Simulation summary

Cl in Cmce; PET-OMAD-S+D3(BJ) (machine-learned potential) (remark: doubtful: it relaxed to a cell whose proportions differ from the given one's by over 8%); relative total energy (I-43m phase taken as zero) -134.9 meV/atom